the reaction HCOOH* + O* → HCOO* + OH* on Mo(110) precovered with 6.2 O per nm², 1.12 nm² cell by rev-vdW-DF2 (remark: the layer rearranges into a higher form than its reference, and a lower one may exist) -> O-H distance in the transition state (breaking bond) 1.26 Å, H-O distance in the transition state (forming bond) 1.19 Å, magnitude of the transition state's imaginary frequency (rigid slab) 1026 cm-1, net Bader charge on the adsorbate in the transition state -1.82 e, zero-point correction to the forward barrier -0.12 eV
H-transfer step H2O(ad) + hfac(ad) → OH(ad) + hfacH(ad) on the (111) facet of Rh, Hhfac: hexafluoroacetylacetone (enol), hfac: hexafluoroacetylacetonate by rev-vdW-DF2 (remark: the saddle is mainly another motion than the bond's breaking) -> O-H distance in the transition state (breaking bond) 1.41 Å, O-H distance in the transition state (forming bond) 1.07 Å, magnitude of the transition state's imaginary frequency (rigid slab) 57 cm-1, net Bader charge on the adsorbate in the transition state -1.11 e, zero-point correction to the forward barrier -0.01 eV
dissociation of adsorbed MoO(OH)Cl2 into MoO2Cl2* and H* on Si-terminated Mo3Si(110) by rev-vdW-DF2 -> O-H distance in the transition state (breaking bond) 1.32 Å, magnitude of the transition state's imaginary frequency (rigid slab) 1364 cm-1, net Bader charge on the adsorbate in the transition state -1.49 e, zero-point correction to the forward barrier -0.18 eV
the reaction Ru(OH)F4* → RuOF4* + H* on Ru(0001) by rev-vdW-DF2 -> O-H distance in the transition state (breaking bond) 1.44 Å, magnitude of the transition state's imaginary frequency (rigid slab) 1137 cm-1, net Bader charge on the adsorbate in the transition state -1.53 e, zero-point correction to the forward barrier -0.21 eV
the reaction acac* + HCOOH* → Hacac* + HCOO* on Ir(111), Hacac: acetylacetone (enol), acac: acetylacetonate by rev-vdW-DF2 -> O-H distance in the transition state (breaking bond) 1.17 Å, O-H distance in the transition state (forming bond) 1.25 Å, magnitude of the transition state's imaginary frequency (rigid slab) 270 cm-1, net Bader charge on the adsorbate in the transition state -0.66 e, zero-point correction to the forward barrier -0.07 eV
formation of MoON* and H* from Mo(OH)N* on the Mo/N-terminated β-Mo2N(001) slab by rev-vdW-DF2 -> O-H distance in the transition state (breaking bond) 1.34 Å, magnitude of the transition state's imaginary frequency (rigid slab) 1487 cm-1, net Bader charge on the adsorbate in the transition state -1.04 e, zero-point correction to the forward barrier -0.19 eV
cleavage of hydrogen from surface-bound CHOH, with HCO and H both staying adsorbed, on tetragonal WSi2(112) terminated by silicon by rev-vdW-DF2 -> O-H distance in the transition state (breaking bond) 1.32 Å, magnitude of the transition state's imaginary frequency (rigid slab) 1326 cm-1, net Bader charge on the adsorbate in the transition state -0.63 e, zero-point correction to the forward barrier -0.18 eV
hydrogenation of iPr-amd by H2O to HiPr-amd and OH on cobalt (0001) (all species adsorbed), HiPr-amd: N,N'-diisopropylacetamidine, iPr-amd: N,N'-diisopropylacetamidinate by rev-vdW-DF2 -> O-H distance in the transition state (breaking bond) 1.10 Å, N-H distance in the transition state (forming bond) 1.45 Å, magnitude of the transition state's imaginary frequency (rigid slab) 125 cm-1, net Bader charge on the adsorbate in the transition state -0.56 e, zero-point correction to the forward barrier -0.07 eV
the reaction CH2OH* → HCHO* + H* on Al-terminated RuAl(100) by rev-vdW-DF2 -> O-H distance in the transition state (breaking bond) 1.29 Å, magnitude of the transition state's imaginary frequency (rigid slab) 1209 cm-1, net Bader charge on the adsorbate in the transition state -1.33 e, zero-point correction to the forward barrier -0.15 eV
dissociation of adsorbed COOH into CO2* and H* on Si-terminated Mo5Si3(110) by rev-vdW-DF2 -> O-H distance in the transition state (breaking bond) 1.47 Å, magnitude of the transition state's imaginary frequency (rigid slab) 1109 cm-1, net Bader charge on the adsorbate in the transition state -1.03 e, zero-point correction to the forward barrier -0.19 eV
the reaction CH3OH* → CH3O* + H* on Al/Ir-terminated IrAl(110) by rev-vdW-DF2 -> O-H distance in the transition state (breaking bond) 1.35 Å, magnitude of the transition state's imaginary frequency (rigid slab) 1002 cm-1, net Bader charge on the adsorbate in the transition state -0.46 e, zero-point correction to the forward barrier -0.19 eV
the reaction H2O* + O* → 2 OH* on Si-terminated tetragonal MoSi2(112) by rev-vdW-DF2 -> O-H distance in the transition state (breaking bond) 1.16 Å, H-O distance in the transition state (forming bond) 1.31 Å, magnitude of the transition state's imaginary frequency (rigid slab) 476 cm-1, net Bader charge on the adsorbate in the transition state -1.67 e
the reaction acac* + CH3CH2OH* → Hacac* + CH3CH2O* on Ni(111), Hacac: acetylacetone (enol), acac: acetylacetonate by rev-vdW-DF2 -> O-H distance in the transition state (breaking bond) 1.19 Å, O-H distance in the transition state (forming bond) 1.21 Å, magnitude of the transition state's imaginary frequency (rigid slab) 469 cm-1, net Bader charge on the adsorbate in the transition state -1.03 e, zero-point correction to the forward barrier -0.12 eV
WO(OH)(ads) → WO2(ads) + H(ads) on the W(110) surface by rev-vdW-DF2 -> O-H distance in the transition state (breaking bond) 1.30 Å, magnitude of the transition state's imaginary frequency (rigid slab) 1481 cm-1, net Bader charge on the adsorbate in the transition state -1.05 e, zero-point correction to the forward barrier -0.17 eV